Calculated properties

Task: estimate the r²SCAN result for MoNi15Al4 (P4/mmm).
Answer: nearest neighbours (Ni–Al) 2.46 Å, nearest neighbours (Ni–Ni) 2.48 Å and nearest neighbours (Mo–Ni) 2.51 Å

Q: What does r²SCAN give for MnFePd14 (P4/mmm, tetragonal)?
A: The nearest neighbours (Fe–Pd) is 2.71 Å, the nearest neighbours (Pd–Pd) is 2.72 Å and the nearest neighbours (Mn–Pd) is 2.73 Å.

Q: What does r2SCAN+rVV10 give for MgPu2Cl6 (C2/m, monoclinic)?
A: The nearest neighbours (Mg–Cl) is 2.52 Å and the nearest neighbours (Pu–Cl) is 2.79 Å.

Q: What does r²SCAN give for VRhAu (Cmcm)?
A: The nearest neighbours (V–V) is 2.42 Å, the nearest neighbours (V–Rh) is 2.56 Å and the nearest neighbours (V–Au) is 2.64 Å.

Task: estimate the r²SCAN result for Co2Ni5Pt5 (C2/m).
Answer: nearest neighbours (Co–Co) 2.52 Å, nearest neighbours (Co–Ni) 2.54 Å, nearest neighbours (Co–Pt) 2.54 Å, nearest neighbours (Ni–Pt) 2.56 Å and nearest neighbours (Ni–Ni) 2.60 Å

Task: estimate the r²SCAN result for NbAlB3 (Cmcm).
Answer: nearest neighbours (B–B) 1.77 Å, nearest neighbours (Al–B) 2.20 Å and nearest neighbours (Nb–B) 2.44 Å

Task: estimate the r²SCAN result for Na2LiVS4 (Pmn21, orthorhombic).
Answer: nearest neighbours (V–S) 2.14 Å, nearest neighbours (Li–S) 2.43 Å and nearest neighbours (Na–S) 2.84 Å

Task: estimate the r²SCAN result for KBa2WO6 (P21/c, monoclinic).
Answer: nearest neighbours (W–O) 1.91 Å, nearest neighbours (K–O) 2.60 Å and nearest neighbours (Ba–O) 2.64 Å

Task: estimate the r²SCAN result for LaMgIrIn3 (Pmma, orthorhombic).
Answer: nearest neighbours (Mg–Ir) 2.61 Å, nearest neighbours (Ir–In) 2.81 Å and nearest neighbours (La–Ir) 2.96 Å

Task: estimate the r²SCAN result for YSc2Sn (Cmcm, orthorhombic).
Answer: nearest neighbours (Sc–Sn) 3.09 Å and nearest neighbours (Y–Sn) 3.20 Å

Task: estimate the r2SCAN+rVV10 result for Cs3NpO2Cl4 (C2/c, monoclinic).
Answer: nearest neighbours (Np–O) 1.82 Å, nearest neighbours (Np–Cl) 2.76 Å and nearest neighbours (Cs–O) 3.03 Å

Q: What does r²SCAN give for barium zinc oxysulfide (Pca21, orthorhombic)?
A: The nearest neighbours (Zn–O) is 1.98 Å, the nearest neighbours (Zn–S) is 2.37 Å and the nearest neighbours (Ba–O) is 2.69 Å.

Task: estimate the r²SCAN result for Nb2V3W (R-3m, rhombohedral).
Answer: nearest neighbours (V–V) 2.55 Å, nearest neighbours (V–W) 2.56 Å and nearest neighbours (Nb–V) 2.99 Å

Q: What does r²SCAN give for BaMg2Zn9 (R-3m)?
A: The nearest neighbours (Zn–Zn) is 2.56 Å, the nearest neighbours (Mg–Zn) is 2.99 Å and the nearest neighbours (Ba–Zn) is 3.12 Å.

Q: What does r2SCAN+rVV10 give for KCa2AcSe4 (P2/m, monoclinic)?
A: The nearest neighbours (Ca–Se) is 2.95 Å, the nearest neighbours (Ac–Se) is 3.09 Å and the nearest neighbours (K–Se) is 3.15 Å.

Q: What does r2SCAN+U give for CsPbNiF6 (P312, trigonal)?
A: The nearest neighbours (Ni–F) is 2.01 Å, the nearest neighbours (Pb–F) is 2.26 Å and the nearest neighbours (Cs–F) is 3.01 Å.

Task: estimate the r2SCAN+rVV10 result for BiAlSCl4 (I-4, tetragonal).
Answer: nearest neighbours (Al–Cl) 2.12 Å and nearest neighbours (Bi–S) 2.65 Å

Task: estimate the r2SCAN+rVV10 result for C10H10Cu3N4O12 (P21/c, monoclinic).
Answer: nearest neighbours (Cu–N) 1.95 Å

Q: What does r²SCAN give for Mg2Ag5Zn5 (C2/m)?
A: The nearest neighbours (Zn–Zn) is 2.66 Å, the nearest neighbours (Ag–Zn) is 2.70 Å and the nearest neighbours (Mg–Ag) is 2.79 Å.

Q: What does r²SCAN give for SrIr2In2 (I4/mmm, tetragonal)?
A: The nearest neighbours (Ir–Ir) is 2.42 Å, the nearest neighbours (Ir–In) is 2.74 Å and the nearest neighbours (Sr–Ir) is 3.41 Å.

Task: estimate the r²SCAN result for Ni4Be3Si (R-3m, rhombohedral).
Answer: nearest neighbours (Ni–Be) 2.24 Å and nearest neighbours (Ni–Si) 2.31 Å

Task: estimate the r²SCAN result for CaMgZnGa (F-43m).
Answer: nearest neighbours (Ca–Ga) 2.99 Å, nearest neighbours (Ca–Zn) 2.99 Å and nearest neighbours (Mg–Zn) 2.99 Å

Task: estimate the r²SCAN result for Ru3Se8 (R-3, rhombohedral).
Answer: nearest neighbours (Se–Se) 2.40 Å and nearest neighbours (Ru–Se) 2.46 Å

Task: estimate the r²SCAN result for Ca4Mg4O(PO4)4F3 (C2, monoclinic).
Answer: nearest neighbours (P–O) 1.54 Å, nearest neighbours (Mg–F) 1.88 Å, nearest neighbours (Mg–O) 1.92 Å, nearest neighbours (Ca–F) 2.22 Å and nearest neighbours (Ca–O) 2.23 Å

Task: estimate the r²SCAN result for TiPdIn (Cmcm, orthorhombic).
Answer: nearest neighbours (Pd–In) 2.74 Å and nearest neighbours (Ti–Pd) 2.74 Å

Q: What does r2SCAN+rVV10 give for CsAg2SnCl8 (P-1, triclinic)?
A: The nearest neighbours (Sn–Cl) is 2.43 Å, the nearest neighbours (Ag–Cl) is 2.45 Å and the nearest neighbours (Cs–Cl) is 3.49 Å.

Q: What does r²SCAN give for Zr8Pt3Ag (P4/mmm)?
A: The nearest neighbours (Zr–Pt) is 2.88 Å and the nearest neighbours (Zr–Ag) is 3.02 Å.

Task: estimate the r²SCAN result for La6InGa5 (Immm, orthorhombic).
Answer: nearest neighbours (La–Ga) 3.25 Å and nearest neighbours (La–In) 3.34 Å

Task: estimate the r²SCAN result for Sc4GeSe2 (Cmcm, orthorhombic).
Answer: nearest neighbours (Sc–Se) 2.61 Å and nearest neighbours (Sc–Ge) 2.70 Å

Q: What does r2SCAN+U give for Ra2UPuO6 (Fm-3m, cubic)?
A: The nearest neighbours (U–O) is 2.16 Å, the nearest neighbours (Pu–O) is 2.31 Å and the nearest neighbours (Ra–O) is 3.16 Å.

Q: What does r2SCAN+U give for Na3MnIn3O8 (R-3m, rhombohedral)?
A: The nearest neighbours (Mn–O) is 1.95 Å, the nearest neighbours (In–O) is 2.16 Å and the nearest neighbours (Na–O) is 2.40 Å.

Task: estimate the r2SCAN+U result for K3FeIn2O6 (C2/m).
Answer: nearest neighbours (Fe–O) 2.10 Å, nearest neighbours (In–O) 2.21 Å and nearest neighbours (K–O) 2.66 Å